crystal  space group  case  method  remark  result
Y3Ni2Ag3  P-62m  +2% biaxial strain in the (0001) plane  LAK  doubtful: the average over energy may be far from the value at the Fermi level itself, and can even change the other way  density of states within about 0.2 eV of the Fermi level 0.727 states/eV per atom
scandium hafnium phosphide (ScHfP2)  R-3m  -  PBEsol  -  elastic constant C13 91.28 GPa; elastic constant C33 199.4 GPa; elastic constant C44 108.9 GPa; Poisson's ratio (Hill average) 0.241; longitudinal speed of sound in a polycrystal 5.921 km/s; transverse speed of sound in a polycrystal 3.457 km/s
intermetallic Pt3PdNi4  P4mm  -  EAM (force field)  -  bulk modulus 201 GPa
sulfur(IV) oxide (SO2)  P21  -  HSE06+D3(BJ)  -  theoretical smallest direct gap 4.539 eV